{"formula": "BaSrSnTe3", "sg": "C2/m", "xc": "PBEsol", "average distance from Ba to its 6 nearest neighbors [Å]": 3.413, "average distance from Sr to its 6 nearest neighbors [Å]": 3.323}
{"formula": "Ba5SrSSe3Te2", "sg": "Cm", "xc": "r²SCAN", "average distance from Ba to its 6 nearest neighbors [Å]": 3.360, "average distance from Sr to its 6 nearest neighbors [Å]": 3.291}
{"formula": "ordered Ba1.5Sr1.5OS2", "sg": "Cm", "xc": "HSE06", "average distance from Ba to its 6 nearest neighbors [Å]": 3.016, "average distance from Sr to its 6 nearest neighbors [Å]": 2.956}
{"formula": "BaCa2Sr3F6", "sg": "C2/m", "xc": "r²SCAN", "average distance from Ba to its 6 nearest neighbors [Å]": 2.685, "average distance from Ca to its 6 nearest neighbors [Å]": 2.450}